First-principles data

PBEsol predicts that manganese-site rhenium (8-fold site) in Mn-Al compound Mn3Al4 in I4/mmm, #139 (1 of 15 replaced) has a ΔE_sub of 0.40 eV.

PBEsol gives the cobalt chromium oxide CoCrO4 in C2/c, #15 (remark: doubtful: the moment doesn't fit the electron count, so bands are partly filled on this k-mesh) a density of states N(E) averaged over approximately EF ± 0.4 eV of 0.500 states/eV per atom, a spin polarization near EF of 25.01 % and a largest local spin magnetic moment μ_spin of 0.393 μB.

HISS gives the (001) facet of nickel germanide Ni3Ge4 in C2/m, #12 (4.7 Å thick film) a density of states N(E) averaged over approximately EF ± 0.2 eV of 0.468 states/eV per atom.

SCAN+rVV10 gives the (001) facet of titanium tantalum carbide Ti3Ta2C4 in C2/m, #12 (19.6 Å thick film) a density of states N(E) averaged over approximately EF ± 0.2 eV of 0.413 states/eV per atom.

HSE06 gives the (001) surface of HgCd2 in I4/mmm (17.3 Å film) (remark: doubtful: it includes the strain energy of another functional's geometry) a γ_surf of 0.76 J/m^2.

HISS gives the Eu-Zn-Cu-Ga compound Eu2ZnCu3Ga4 in Cm, #8 a net spin moment of 1.45 μ_B/atom.

r2SCAN+rVV10 predicts that the Ta-Nb-Pb compound Ta4Nb4Pb in Imm2, #44 has an E_f of 0.05 eV atom⁻¹.

PET-OMat-S (machine-learned potential) predicts that an In2Ga3P4As(010) slab in Cm, #8 (8.0 Å thick film) has a γ_surf of 0.58 J/m^2.

r²SCAN gives ZnCN2 in I-42d a calculated Eg^dir of 4.257 eV.

PBEsol predicts that a neutral silver antisite on the indium site in Zr-Ag-In compound ZrAg2In in P4mm, #99 (relative to the pure elements, supercell of 32 atoms) has a defect formation enthalpy ΔHf of 0.39 eV.

PBEsol gives the sodium copper fluoride NaCuF3 in Pnma, #62 (remark: doubtful: it relaxed to a cell whose proportions differ from the given one's by over 8%) a bulk modulus K of 76 GPa.

PBEsol+SOC predicts that oxygen-site nitrogen (next to 3 Li and 3 Nb) in lithium niobium oxide Li3NbO4 in I-43m, #217 (1 of 16 replaced) has a net spin magnetisation per cell of 0.999 μB, a largest local spin magnetic moment μ_spin of 0.456 μB and a magnitude of the largest atomic orbital magnetic moment of 0.001 μB.

PET-OMAD-S (machine-learned potential) gives Cd5Pb3S2Se2Te4 in Fmmm, #69 an ω_max(Γ) of the simulation cell of 234.2 cm-1.

rVV10 predicts that a sheet of HfZrSSe3 in Cm (2 layers) has an energy of cleavage of 0.40 J/m^2.

r²SCAN gives molybdenum-site tantalum in W-Mo compound W3Mo in C2/m, #12 (1 of 8 replaced) a ΔE_sub of -0.52 eV.

HSEsol gives the La-Ag-Cu-Al compound La2Ag3CuAl4 in C222, #21 a density of states N(E) averaged over approximately EF ± 0.4 eV of 0.481 states/eV per atom.

PET-OMat-S (machine-learned potential) gives the Ta-Co-Sn compound Ta3Co8Sn in R3m, #160 an atomic volume of 12.8 Å³/atom.

PET-OMat-S (machine-learned potential) predicts that sulfur-site nitrogen (5-fold site) in manganese tin sulfide Mn2SnS4 in Cmmm, #65 (1 of 16 replaced) has a ΔE_sub of 1.82 eV.

SCAN+rVV10 predicts that Au substituting for Ir (10-fold site) in ZrIrSn in P-62c (1 in 12) has a density of states N(E) averaged over approximately EF ± 0.4 eV of 0.310 states/eV per atom.

r²SCAN gives the (010) facet of scandium phosphide Sc3P2 in Pnma, #62 (7.5 Å thick film) a work function φ of 3.44 eV.

BEEF-vdW predicts that a neutral Si vacancy (site 2 of 5) in SnSi11 in P31m (36-atom cell) has a calculated ε(lowest unoccupied) − ε(highest occupied) of 0.000 eV.

HISS gives a neutral Sn vacancy (site 4 of 4) in Sn4S7Te in Pm (24-atom cell) a density of states N(E) averaged over approximately EF ± 0.4 eV of 0.001 states/eV per atom.

HSE06 gives a neutral oxygen interstitial in lanthanum thallium sulfide LaTl5S4 in P-1, #2 (relative to the pure elements, supercell of 30 atoms) (remark: doubtful: it includes the strain energy of another functional's geometry) a defect formation enthalpy ΔHf of -0.11 eV.

MACE-MPA-0 (machine-learned potential) gives substitutional lithium (6-fold site) in α-rhombohedral B (1 of 48 replaced) a ΔE_sub of 1.60 eV.

SevenNet-l3i5 (machine-learned potential) gives the Co-Pd-Al compound Co2PdAl3 in P4/mmm, #123 an atomic volume of 12.6 Å³/atom.

PBEsol gives the (010) surface of NdH2O2Cl in P21/m (5.7 Å film) a vertical distance between the film's topmost and bottommost nuclei of 4.935 Å and a smallest interatomic separation of 0.977 Å.

PBEsol+U predicts that a neutral copper vacancy in NaCu2H2Se2O10 in C2/m, #12 (supercell of 34 atoms) has a net spin magnetisation per cell of 1 μB and a largest local spin magnetic moment μ_spin of 0.392 μB.

PET-OMAD-S (machine-learned potential) gives a neutral Pb vacancy in SrPb2O2Cl2 in C2/m (28-atom cell, from the pure elements) (remark: doubtful: it includes the strain energy of another functional's geometry) a defect formation enthalpy ΔHf of 3.95 eV.

PBEsol gives the sodium radium iridium hydride NaRaIrH6 in F-43m, #216 (remark: doubtful) a hole effective mass (harmonic mean over directions) of 4.755 m0.

HSE06 predicts that a neutral strontium vacancy in strontium aluminum sulfide SrAl2S4 in Cccm, #66 (relative to the pure elements, supercell of 28 atoms) (remark: doubtful: it includes the strain energy of another functional's geometry) has a defect formation enthalpy ΔHf of 8.42 eV.

HSEsol predicts that a neutral sulfur vacancy in Hf4SeS in P-6m2, #187 (supercell of 24 atoms) has a density of states N(E) averaged over approximately EF ± 0.4 eV of 0.403 states/eV per atom.

HSE12s gives copper-site gold in Ti-Cu-Sn compound Ti2CuSn in P4/mmm, #123 (1 of 8 replaced) a density of states N(E) averaged over approximately EF ± 0.4 eV of 0.713 states/eV per atom.